ZnO, Si–vacancy complex (SiZn–VZn), charge +1, spin 1/2, about C1 symmetry, nucleus: Zn with 4 O at 1.93 to 2.01 Å, 2.01 Å from the atom with the most spin; PBEsol on HSE06 geometries; quadrupole coupling constant of ⁶⁷Zn: 8.76 MHz; local spin population from Voronoi analysis: 0.017 electrons